Compound; Space group; Case; Method; Remark; Result
ZnAlON; Pmc21; -; r²SCAN; -; "elastic shear modulus 79 GPa; tensile modulus 206 GPa"
palmierite-type Ba3Nb2O8; -; -; r²SCAN+rVV10; -; "elastic shear modulus 29 GPa; tensile modulus 79 GPa"
HoVO3; Pnma; -; r²SCAN+DMFT at 600 K; 4f levels left out; minimum of the magnetic-ion character at the VBM and at the CBM (DMFT, 0 if gapless or if the gap is set by a wide band) 83 %
orthorhombic perovskite FeTiO3; -; u: 7.3, double counting: following, bands: pbesol, kelvin: 600; PBEsol+DMFT at 600 K with U = 7.3 eV; -; minimum of the magnetic-ion character at the VBM and at the CBM (DMFT, 0 if gapless or if the gap is set by a wide band) 4 %